Computed values

crystal; symmetry; functional; near-Fermi-level density of states (DOS, window half-width ≈ 0.2 eV) [states/eV per atom]; average vF [10⁵ m/s]
HgI; Cmme; TASK; 0.775; 3.258